Computed values

## NaAuCo2O4 in C2/m
DSH results
remark: doubtful: the k-points may have missed a band edge, or a crossing of bands
computed E_gap: 3.60 eV

## ordered WTe2.5Se0.5 in P1, #1
r²SCAN+rVV10 results
computed E_gap: 0.00 eV

## SrZn2(11-20) surface in P6_3/mmc, #194, film thickness 8.7 Å
HSEsol results
computed E_gap: 0.00 eV

## Ti6Ni3AgAl2 in I4mm
HSE06 hybrid DFT results
computed E_gap: 0.00 eV

## Mo2Nb3W, (010) film, ~8 Å thick ({100} of the parent tetragonal lattice), outermost Mo replaced by Re
HISS results
computed E_gap: 0.00 eV

## K2MgS2Se2Zr in P2/m, #10
HSE06 hybrid DFT results
computed E_gap: 1.83 eV

## RhPdAs in P-62m, (10-10) surface, 11.1 Å film
DFT (PBEsol) results
computed E_gap: 0.00 eV

## CSiV3 in Cmcm, #63
DFT (PBEsol) results
computed E_gap: 0.00 eV

## ordered Rb0.2Na0.8I in C2/m, #12
r2SCAN meta-GGA results
computed E_gap: 4.30 eV

## LuNaO2(11-20) surface in R-3m, #166, film thickness 9.9 Å
HSE06 hybrid DFT results
computed E_gap: 3.68 eV

## ScCu2Al3 in P6/mmm
HSE06 hybrid DFT results
computed E_gap: 0.00 eV

## Ca2Ir2In, (100) film, about 10 Å thick (on the ordered crystal's own axes), with Sr for the outermost Ca
GAM results
computed E_gap: 0.00 eV

## Au3MgZn4(010) surface in C2/m, #12, film thickness 9.1 Å
HSE06 hybrid DFT results
computed E_gap: 0.00 eV

## O4RuTa(100) surface in I4_1md, #109, film thickness 10.2 Å
r²SCAN+rVV10 results
computed E_gap: 0.00 eV

## HfSi2Ti2(100) surface in P4/mbm, #127, film thickness 10.3 Å
HSE06 hybrid DFT results
computed E_gap: 0.00 eV

## Ag2Cl6Zr(0001) surface in R-3, #148, film thickness 5.8 Å
HSE12s results
computed E_gap: 4.08 eV